DFT results

- PtNi3GeSi3 (Pm): rVV10 formation energy from the elements -0.37 eV atom⁻¹